crystal	space group	system	method	maximum distance from Pt to its first-shell neighbors [angstrom]	out-of-plane strain ε<sub>⊥</sub> for the (001) orientation [%]
W3Ta3PtAg	Pmmm	-2.25% biaxial strain in the (001) plane	r2SCAN	3.356	2.337